First-principles data

We ran DFT (r2SCAN) on Li3MoO4 (Pmmn) and found that its net magnetic moment is 0.00 μB per atom. When Ag3PSe4 (I-42m) is calculated with r2SCAN+rVV10, the density is 5.64 g/cm³, the energy above competing phases is 41 meV/atom and the cohesive energy is 3.09 eV/atom. When Ag2SiS3 (P21/c) is calculated with G0W0 from r2SCAN (with r2SCAN's spin-orbit coupling added), the calculated least direct gap by G0W0 with spin-orbit coupling is 2.83 eV and the calculated excess of the least direct gap over the band gap by G0W0 with spin-orbit coupling is 0.20 eV. We ran r2SCAN+rVV10 on CuMgInTe3 (C2221) and found that its shear modulus is 18 GPa and its Young's modulus is 47 GPa. We ran DFT (r2SCAN) on Y3Al4 (Immm) (remark: the magnetic order is undecided) and found that its net magnetic moment is 0.14 μB per atom. When ordered Ga0.75Al0.25N (Pm) is calculated with DFT (r2SCAN), the lattice thermal conductivity in its best direction at 300 K by the Boltzmann equation in r2SCAN is 164.84 W/(m K) and the rise in the lattice thermal conductivity in r2SCAN at 300 K with one isotope of each element is 7.8 %. When Pb3GeO5 (P21) is calculated with r2SCAN+rVV10, the bulk modulus is 39 GPa. When KPaO3 (Pm-3m) is calculated with a photodiode's simulation (drift-diffusion, with HSE06's gap and AMSET on r2SCAN's bands) (remark: for evenly absorbed light, since the calculation absorbs none), the photodiode bandwidth is 0.63 GHz and the saturation current density is 398.6 A/cm². When BaSrCe2O6 (P21/m) is calculated with DFT (r2SCAN), the shear modulus is 52 GPa and the Young's modulus is 137 GPa. We ran DFT (r2SCAN) on La3MgO (Pm-3m) and found that its phonon-limited resistivity at 300 K along the best direction in r2SCAN, with any correction for spin-orbit coupling is 26.02 μΩ cm. When Th2Rh2Hg (P4/mbm) is calculated with DFT (r2SCAN), the width of the hyperbolic range of photon energy is 0.00 eV, the chroma C* is 5, the lightness L* is 80, the redness a* is 2, the yellowness b* is 4 and the least plasma energy over polarisations is 3.73 eV. We ran DFT (r2SCAN) on LaNiC2 (Amm2) and found that its net magnetic moment is 0.00 μB per atom. We ran r2SCAN+rVV10 on Pd2Te3 (R-3m) and found that its plasma frequency along a is 4.94 eV, its plasma frequency along b is 4.94 eV, its plasma frequency along c is 3.29 eV and its highest plasma frequency of any direction is 4.94 eV. When Tl2TiO3 (Pnma) is calculated with r2SCAN+rVV10, the bulk modulus is 34 GPa. When MnHfCl6 (P-31c) is calculated with r2SCAN+U+rVV10, the shear modulus is 10 GPa and the Young's modulus is 24 GPa. When Tm5Ti3N8 (R-3m) is calculated with phonons alone in r2SCAN, at 300 K, the mean free path of electrons at 300 K in r2SCAN, with any correction for spin-orbit coupling is 5.0 nm and the phonon-limited resistivity at 300 K is 28.12 μΩ cm.